DFT results

Formula & Symmetry & Method & Energy of formation [eV/atom] \\
\hline
monoclinic Cu2Rh2Al7 & C2/m, No. 12 & DFT (r2SCAN) & -0.5 \\